DFT results

Calculations on the transition state of the gas-phase ligand exchange Ga(CH3)3 + TiCl4 → Ga(CH3)2Cl + Ti(CH3)Cl3 (singlet path, step 2 of 2) with ωB97X-D3(BJ) yield a Ti-C distance (bond that the reaction forms) of 2.11 Å and a Ti-C Mayer bond order (bond that the reaction forms) of 1.04.
Calculations on gaseous TiMeF3⁺ (doublet, cation of: trifluoro(methyl)titanium) with ωB97X-D3(BJ) yield a Ti-C distance of 2.357 Å, a Ti-F distance (center to ligand) of 1.707 Å, a smallest C-Ti-F angle of 103 degrees, a largest C-Ti-F angle of 104 degrees and a F-Ti-F angle of 115 degrees.
Calculations on gaseous Ti(vinyl)(OMe)3 with PBE0-D3(BJ) yield a Ti-C distance (centre to ligand) of 2.075 Å, a Ti-O distance (centre to ligand) of 1.778 Å, an intrinsic atomic orbital charge on the central Ti of 1.44 e and a Bader charge on the central Ti of 2.22 e.
Calculations on gaseous Ti(iPr)(NMe2)3 with PBE0-D3(BJ) yield a Ti-C distance (centre to ligand) of 2.124 Å, a Ti-N distance (centre to ligand) of 1.893 Å, an intrinsic atomic orbital charge on the central Ti of 1.31 e and a Bader charge on the central Ti of 2.05 e.
Calculations on gaseous TiEt⁻ (triplet, anion of: ethyltitanium) with ωB97X-D3(BJ) yield a Ti-C distance (center to ligand) of 2.203 Å.
Calculations on gaseous TiMe⁻ (triplet, anion of: methyltitanium) with ωB97X-D3(BJ) yield a Ti-C distance of 2.196 Å.
With ωB97X-D3(BJ), we obtain for gaseous Ti(iPr)Cl3 (name: trichloro(isopropyl)titanium) a Ti-C distance (center to ligand) of 2.014 Å, a Ti-Cl distance (center to ligand) of 2.185 Å, a smallest C-Ti-Cl angle of 104 degrees, a largest C-Ti-Cl angle of 105 degrees, a smallest Cl-Ti-Cl angle of 113 degrees and a largest Cl-Ti-Cl angle of 114 degrees.
With PBE0-D3(BJ), we obtain for gaseous Ti(iBu)(NMe2)3 a Ti-C distance (centre to ligand) of 2.118 Å, a Ti-N distance (centre to ligand) of 1.890 Å, an intrinsic atomic orbital charge on the central Ti of 1.31 e and a Bader charge on the central Ti of 2.06 e.
Calculations on gaseous TiPhCl3 (name: trichloro(phenyl)titanium) with ωB97X-D3(BJ) yield a Ti-C distance (center to ligand) of 2.006 Å, a Ti-Cl distance (center to ligand) of 2.175 Å, a C-Ti-Cl angle of 106 degrees, a smallest Cl-Ti-Cl angle of 112 degrees and a largest Cl-Ti-Cl angle of 113 degrees.
Calculations on gaseous Ti(CH3)Cl3 with PBE0-D3(BJ) yield a Ti-C distance (centre to ligand) of 2.02 Å, a Ti-Cl distance (centre to ligand) of 2.177 Å, an intrinsic atomic orbital charge on the central Ti of 1.25 e and a Bader charge on the central Ti of 2.01 e.
With ωB97X-D3(BJ), we obtain for the gas-phase ligand exchange Ti(N(CH3)2)4 + Al(CH3)3 → Ti(N(CH3)2)3(CH3) + Al(N(CH3)2)(CH3)2 a Ti-C distance (new bond in the first product) of 2.11 Å, a Ti-C Mayer bond order (new bond in the first product) of 1.11, a Hirshfeld charge on the Ti in the first product of 0.49 e, a Al-N distance (new bond in the second product) of 1.78 Å, a Al-N Mayer bond order (new bond in the second product) of 1.14 and a Hirshfeld charge on the Al in the second product of 0.57 e.
With ωB97X-D3(BJ), we obtain for gaseous TiEt (name: ethyltitanium) a Ti-C distance (center to ligand) of 2.131 Å.
With ωB97X-D3(BJ), we obtain for gaseous TiMe3 (name: trimethyltitanium) a Ti-C distance (center to ligand) of 2.091 Å and a C-Ti-C angle of 118 degrees.
Calculations on gaseous [Ti(nPr)4]2 with PBE0-D3(BJ) yield a Ti-C distance (centre to ligand) of 2.075 Å, an intrinsic atomic orbital charge on the central Ti of 1.39 e, a Bader charge on the central Ti of 1.92 e and a distance between the two central atoms of 5.076 Å.
Calculations on the transition structure for gas-phase silyl-group transfer between Ti(CH3)Cl3 and SiH4 to form Ti(SiH3)Cl3 and CH4 (S = 0 pathway) with ωB97X-D3(BJ) yield a Ti-C distance (breaking bond) of 2.23 Å, a Ti-C Mayer bond order (breaking bond) of 0.77, a H-Si distance (breaking bond) of 1.77 Å, a H-Si Mayer bond order (breaking bond) of 0.34, a Ti-Si distance (forming bond) of 2.71 Å and a Ti-Si Mayer bond order (forming bond) of 0.58.
With ωB97X-D3(BJ), we obtain for gaseous TiMe4 (name: tetramethyltitanium) a Ti-C distance (center to ligand) of 2.060 Å, a smallest C-Ti-C angle of 109 degrees and a largest C-Ti-C angle of 110 degrees.
Calculations on gaseous Ti(vinyl)(OMe)3⁺ (doublet, cation of: trimethoxo(vinyl)titanium) with ωB97X-D3(BJ) yield a Ti-C distance (center to ligand) of 2.324 Å, a Ti-O distance (center to ligand) of 1.735 Å, a smallest C-Ti-O angle of 101 degrees, a largest C-Ti-O angle of 110 degrees, a smallest O-Ti-O angle of 113 degrees and a largest O-Ti-O angle of 115 degrees.
Calculations on the Ti_Ir-C_i pair in cubic iridium (Ir) (Fm-3m, No. 225) (108-atom host supercell) with r2SCAN yield a Ti-C distance (in the most stable configuration found) of 2.14 Å.
Calculations on gaseous TiMe(OMe)3 with PBE0-D3(BJ) yield a Ti-C distance (centre to ligand) of 2.080 Å, a Ti-O distance (centre to ligand) of 1.779 Å, an intrinsic atomic orbital charge on the central Ti of 1.45 e and a Bader charge on the central Ti of 2.21 e.
With PBE0-D3(BJ), we obtain for gaseous TiMe(NMe2)3 a Ti-C distance (centre to ligand) of 2.110 Å, a Ti-N distance (centre to ligand) of 1.887 Å, an intrinsic atomic orbital charge on the central Ti of 1.32 e and a Bader charge on the central Ti of 2.06 e.